In₅AlP₆ [No. 12]
functional: GAM
remark: doubtful: this method may have relaxed the cell to another structure than the given one
average DOS within approximately ±0.4 eV of the Fermi level: 0.296 states/eV per atom

HfZrTiNi₄As₃P [No. 6], -2% biaxial strain in the (001) plane
functional: GGA-PBEsol
remark: doubtful: the average over energy may be far from the value at the Fermi level itself, and can even change the other way
average DOS within approximately ±0.4 eV of the Fermi level: 0.402 states/eV per atom

In₂GeS [No. 8]
functional: GGA-PBEsol
average DOS within approximately ±0.4 eV of the Fermi level: 0.228 states/eV per atom
ΔE vs. I4̄2d order: 68.42 meV per atom

USb₂ [No. 129], +1.5% uniaxial strain along [100], other dimensions held
functional: r²SCAN
remark: doubtful: the cells may be in different spin or electronic states, so their differences needn't come from the stated change
average DOS within approximately ±0.4 eV of the Fermi level: 0.842 states/eV per atom
maximum site-projected spin moment: 2.186 μ_B
expt.: unstrained USb2 (ZrSiS type, P4/nmm): ordered moment 1.9 μB (for U)